DFT results

In₄Al₂P₅As (space group No. 156) was studied in HSEsol, where its computed band gap equals 1.48 eV.

YPd₅Se (space group No. 123) ([001] axis strained by +3%, remaining dimensions unchanged) was studied in HSE06, where its computed band gap equals 0.00 eV.

A15 Ta₃Au (under uniaxial strain of +2.4% in the [110] direction) was studied in TPSS, where its computed band gap equals 0.00 eV. When unstrained Ta3Au (A15, Pm-3n) is measured, the band gap is 0 eV (a metal, no gap).

Zn₄TeSSe₂ (space group No. 6) (Pm site ordering, fraction of unlike pairs = 46%) was studied in HSE06, where its computed band gap equals 1.84 eV.

CaTl2MoWO8 (space group R3m) was studied in r²SCAN, where its computed band gap equals 3.80 eV.

Within HSE06@PBE, YAuO₂ (space group No. 194) ([112̄0] axis strained by +3%, remaining dimensions unchanged) is found to have a computed band gap of 3.34 eV.

Within N12, TaNbW₄ (space group No. 12) is found to have a computed band gap of 0.00 eV.

Within PBEsol, RbLi₃S₂ (space group No. 12) (+2.25% biaxial strain in (100), no Poisson relaxation) is found to have a computed band gap of 2.92 eV.

NbC (space group No. 187) ([0001] axis strained by +1.6%, remaining dimensions unchanged) was studied in r²SCAN, where its computed band gap equals 0.00 eV. In experiments on unstrained NbC (NaCl type, Fm-3m), the band gap is 0 eV (a metal, no gap).

In3Al2As5 (space group R3m) (on the lattice of In3Al2Sb5) was studied in HSE06, where its computed band gap equals 0.00 eV.

Within r²SCAN, In₂Ga₃P₅ (space group No. 44) is found to have a computed band gap of 1.54 eV. Experimentally, Ga0.6In0.4P (alloy, F-43m) has a band gap of 1.85 eV (approximate, 30-35 nm film made by In ion implantation into GaP(111) and annealing).

Li₃CrH₆ (space group No. 12) was studied in HSEsol, where its computed band gap equals 3.69 eV.